r²SCAN predicts that the (211) FeV surface (Pm-3m) has a work function φ of 4.04 eV.
r²SCAN predicts that the (010) surface of Zr2Cr4Si5 (Ibam) has a work function φ of 4.97 eV.